DFT results

1. Sn2Pd2La (space group I4/mmm): DFT (r2SCAN) mean Bader charge (La) 1.61 e, mean Bader charge (Pd) -0.79 e, mean Bader charge (Sn) -0.02 e
2. FeMnScSi2 (space group I-4m2): DFT (r2SCAN) site moments (Sc) -0.06 μB, site moments (Mn) 2.52 μB, site moments (Fe) 1.90 μB, site moments (Si) -0.07 μB